DFT results

1. GeO8Si3 (space group C2/m, No. 12), -0.5% isotropic strain within the (100) plane: PBE largest O–ligand distance in the first coordination shell 1.924 Å, perpendicular strain ε⊥ along the (100) normal 0.474 %
2. Cs2Li2O4Si (space group P-1, No. 2), -1.2% isotropic strain within the (100) plane: PBE largest O–ligand distance in the first coordination shell 1.688 Å, perpendicular strain ε⊥ along the (100) normal 0.739 %
3. Hf3O2Zr3 (space group C2, No. 5), -2% isotropic strain within the (001) plane: PBEsol largest O–ligand distance in the first coordination shell 2.247 Å, perpendicular strain ε⊥ along the (001) normal 1.689 %
4. Th2S3-type O3Ti2: PBE largest O–ligand distance in the first coordination shell 2.182 Å
5. Li2O2Pd (space group Immm, No. 71): PBE largest O–ligand distance in the first coordination shell 2.059 Å
6. Sr2WO5 (space group Pnma): PBE largest O–ligand distance in the first coordination shell 2.076 Å
7. MoO6W (space group Pmn21, No. 31), +1% isotropic strain within the (010) plane: r2SCAN+rVV10 largest O–ligand distance in the first coordination shell 2.088 Å, perpendicular strain ε⊥ along the (010) normal -1.293 %
8. AlGa2InO6 (space group Cm, No. 8), uniaxial [010] strain of +2%: PBEsol largest O–ligand distance in the first coordination shell 2.203 Å, avg. transverse strain εT -0.548 %